Calculated properties

compound & space group & system & functional & result \\
\hline
PbFCl-type SrIF & - & - & hybrid DFT (HSE06) & computed smallest direct gap 5.53 eV \\
ZnSe & - & - & the study of doping limits (r2SCAN, against HSE06's band edges) & p-type pinning energy relative to the VBM -0.47 eV; n-type doping limit below the conduction band minimum -0.15 eV \\
SnZnSbP & Cc & - & evGW0 & computed E_gap 0.9 eV \\
CdZn2O3 & Cmc21 & (010) surface & DFT (r2SCAN) & surface energy 1.0 J m-2 \\
Sr2Ga2O5 & Pbca & interstitial Mg & the study of a defect (r2SCAN, against HSE06's band edges) & defect formation energy at mid-gap under the most favorable growth conditions 0.53 eV; interstitial formation energy at mid-gap (elemental reference) -1.63 eV \\
Sc5HfN4 & C2/m & - & DFT-PBEsol & modulus of rigidity (G) 110 GPa; Young modulus 266 GPa \\
GaFe₂YC & Cmcm & - & DFT-PBEsol & modulus of rigidity (G) 62 GPa; Young modulus 163 GPa \\
Ru₄Fe₂Y₃ & P1̄ & - & r2SCAN+rVV10 & magnetization M 0.7 μ_B/atom \\